Simulation summary

compound, space group, system, measured, functional, remark, result
Zr3TiP2S4, Pm, -, -, r2SCAN+D3(BJ), -, density 4.242 g/cm³; avg. NN distance rNN 2.515 Å; a-axis length 6.271 Å; cell length b 3.624 Å; length of lattice vector c 9.061 Å; β angle of the conventional unit cell 103.4 deg
Ca2Pt3Rh, R-3m, -, -, DFT-r2SCAN, -, density 11.60 g/cm³; avg. NN distance rNN 2.836 Å; a-axis length 5.387 Å; length of lattice vector c 13.13 Å; average distance from the Rh site to its 6 nearest neighbors 2.685 Å
Sr3SSe2, Immm, -, -, DFT-r2SCAN, -, density 4.211 g/cm³; avg. NN distance rNN 3.074 Å; a-axis length 4.378 Å; cell length b 6.203 Å; length of lattice vector c 13.15 Å; average distance from the Sr site to its 6 nearest neighbors 3.099 Å
LuRhH6, R-3m, -, -, DFT-PBEsol, -, density 7.777 g/cm³; avg. NN distance rNN 1.727 Å; a-axis length 4.307 Å; length of lattice vector c 11.32 Å; average distance from the Lu site to its 12 nearest neighbors 2.366 Å
W3Mo2Ru, P4/mmm, -, -, DFT-r2SCAN, -, density 15.09 g/cm³; avg. NN distance rNN 2.704 Å; a-axis length 3.142 Å; length of lattice vector c 9.412 Å; average distance from the W site to its 8 nearest neighbors 2.720 Å
Hf2NiAl, Pmm2, -, -, DFT-r2SCAN, -, density 10.55 g/cm³; avg. NN distance rNN 2.688 Å; a-axis length 3.279 Å; cell length b 4.492 Å; length of lattice vector c 4.728 Å; avg. 1NN shell distance (Hf site) 2.943 Å
LuInS2, R3m, -, -, DFT-r2SCAN, -, density 5.950 g/cm³; avg. NN distance rNN 2.788 Å; a-axis length 3.873 Å; length of lattice vector c 22.81 Å; average distance from the S site to its 3 nearest neighbors 2.686 Å
CdLa3O, Pm-3m, +2% [110] uniaxial strain, -, DFT-r2SCAN, -, density 6.825 g/cm³; avg. NN distance rNN 2.751 Å; minimum first-shell distance around La 2.530 Å; maximum first-shell La–neighbour separation r_max 2.560 Å; mean lateral strain ε_lat -0.514 %
Ga5AlN2Sb4, P3m1, -, -, DFT-r2SCAN, -, density 5.380 g/cm³; avg. NN distance rNN 2.325 Å; a-axis length 4.015 Å; length of lattice vector c 19.69 Å; average distance from the N site to its 4 nearest neighbors 2.250 Å
Na2BaSiTe4, I-42m, -, -, DFT-r2SCAN, -, density 4.251 g/cm³; avg. NN distance rNN 2.789 Å; a-axis length 8.067 Å; length of lattice vector c 8.664 Å; avg. 1NN shell distance (Te site) 2.523 Å
CaZrPbO5, P-1, -, -, DFT-r2SCAN, -, density 6.133 g/cm³; avg. NN distance rNN 2.113 Å; a-axis length 5.524 Å; cell length b 6.347 Å; length of lattice vector c 7.617 Å; Pb–neighbour distance averaged over the 4 closest atoms 2.104 Å
Sn2CSi5, P-42m, -, -, DFT-r2SCAN, -, density 3.996 g/cm³; avg. NN distance rNN 2.202 Å; a-axis length 5.388 Å; length of lattice vector c 5.580 Å; average distance from the C site to its 4 nearest neighbors 2.027 Å
Mg4O3F2, C2/m, -, -, DFT-r2SCAN, -, density 3.277 g/cm³; avg. NN distance rNN 2.037 Å; a-axis length 9.973 Å; cell length b 2.957 Å; length of lattice vector c 7.469 Å; β angle of the conventional unit cell 122.5 deg
Ga3Te2, C2/m, -, -, DFT-r2SCAN, doubtful: two programs disagree under PBEsol, density 6.200 g/cm³
SbRh3, Pm-3m, (001)-plane biaxial strain: -2.4%, -, DFT-r2SCAN, -, density 12.11 g/cm³; avg. NN distance rNN 2.709 Å; minimum first-shell distance around Sb 2.709 Å; maximum first-shell Sb–neighbour separation r_max 2.777 Å; (001) out-of-plane strain 2.385 %
AuGaSe2, P1, -, -, rVV10, -, density 6.930 g/cm³; avg. NN distance rNN 2.450 Å; a-axis length 4.190 Å; cell length b 4.611 Å; length of lattice vector c 5.295 Å; average distance from the Se site to its 4 nearest neighbors 2.760 Å
Ca2Pt2Cd, Immm, -, -, DFT-r2SCAN, -, density 8.689 g/cm³; avg. NN distance rNN 2.816 Å; a-axis length 4.432 Å; cell length b 5.891 Å; length of lattice vector c 8.531 Å; average distance from the Cd site to its 4 nearest neighbors 2.746 Å
La3NOSeS, Cm, -, -, DFT-r2SCAN, -, density 5.577 g/cm³; avg. NN distance rNN 2.519 Å; a-axis length 16.04 Å; cell length b 4.130 Å; length of lattice vector c 10.09 Å; β angle of the conventional unit cell 96.21 deg
CuNb2O6, P-1, -, CuNb2O6 (phase not stated): density 5.6 g/cm³, DFT-PBEsol, not the ground state, density 5.157 g/cm³; avg. NN distance rNN 1.865 Å; a-axis length 3.857 Å; cell length b 5.144 Å; length of lattice vector c 6.426 Å; Nb–neighbour distance averaged over the 5 closest atoms 1.963 Å
Gd3AlC, Pm-3m, (001)-plane biaxial strain: -2.4%, -, DFT-PBEsol, -, density 7.608 g/cm³; avg. NN distance rNN 2.592 Å; minimum first-shell distance around Gd 2.378 Å; maximum first-shell Gd–neighbour separation r_max 2.465 Å; (001) out-of-plane strain 1.163 %
ZnAlBSe4, I-4, -, -, DFT-r2SCAN, -, density 4.524 g/cm³; avg. NN distance rNN 2.178 Å; a-axis length 5.596 Å; length of lattice vector c 9.825 Å; avg. 1NN shell distance (Se site) 2.077 Å
Ca8CdPd3, P422, -, -, DFT-r2SCAN, -, density 3.601 g/cm³; avg. NN distance rNN 3.092 Å; a-axis length 7.370 Å; length of lattice vector c 6.387 Å; average distance from the Cd site to its 10 nearest neighbors 3.221 Å
CaPt3Al2, P6/mmm, -, -, DFT-PBEsol, -, density 10.80 g/cm³; avg. NN distance rNN 2.645 Å; a-axis length 5.536 Å; length of lattice vector c 3.935 Å; average distance from the Ca site to its 18 nearest neighbors 3.329 Å
AgScIrPt, F-43m, -, -, DFT-r2SCAN, -, density 13.66 g/cm³; avg. NN distance rNN 2.773 Å; a-axis length 6.404 Å; average distance from the Ag site to its 8 nearest neighbors 2.773 Å
KLi2Bi, Pmmn, -, -, DFT-PBEsol, -, density 3.850 g/cm³; avg. NN distance rNN 3.023 Å; a-axis length 4.843 Å; cell length b 7.104 Å; length of lattice vector c 6.567 Å; average distance from the Bi site to its 6 nearest neighbors 2.856 Å
La6Ti3O2, I4/mmm, -, -, DFT-r2SCAN, -, density 5.685 g/cm³; avg. NN distance rNN 2.541 Å; a-axis length 5.273 Å; length of lattice vector c 21.20 Å; avg. 1NN shell distance (Ti site) 3.170 Å
AgIn3As2Te2, P-4m2, -, -, DFT-r2SCAN, -, density 5.707 g/cm³; avg. NN distance rNN 2.704 Å; a-axis length 4.415 Å; length of lattice vector c 12.80 Å; average distance from the In site to its 4 nearest neighbors 2.713 Å
YSi2TaO8, I-4m2, -, -, DFT-r2SCAN, -, density 5.707 g/cm³; avg. NN distance rNN 1.715 Å; a-axis length 6.671 Å; length of lattice vector c 5.938 Å; average distance from the Y site to its 8 nearest neighbors 2.285 Å
HfZr2Au3Ag3Zn3, Imm2, -, -, DFT-r2SCAN, -, density 11.62 g/cm³; avg. NN distance rNN 2.819 Å; a-axis length 4.623 Å; cell length b 13.87 Å; length of lattice vector c 6.561 Å; Hf–neighbour distance averaged over the 8 closest atoms 2.812 Å
α-WO3, P4/nmm, (100)-plane biaxial strain: -3.6%, unstrained WO3 (P21/c): density 7.16 g/cm³ (specific gravity), DFT-HSE06, doubtful: the cell's symmetry or starting geometry may have kept it from a lower structure, density 7.152 g/cm³; avg. NN distance rNN 1.886 Å; minimum first-shell distance around W 1.876 Å; maximum first-shell W–neighbour separation r_max 1.918 Å; (100) out-of-plane strain 4.410 %
SrZnNiSi2N, F222, -, -, DFT-r2SCAN, -, density 5.021 g/cm³; avg. NN distance rNN 2.109 Å; Ni–neighbour distance averaged over the 4 closest atoms 2.358 Å; Zn–neighbour distance averaged over the 4 closest atoms 2.358 Å
NaInTe2, R-3m, -, -, DFT-PBEsol, -, density 5.500 g/cm³; avg. NN distance rNN 3.040 Å; a-axis length 4.256 Å; length of lattice vector c 22.69 Å; average distance from the Te site to its 6 nearest neighbors 3.105 Å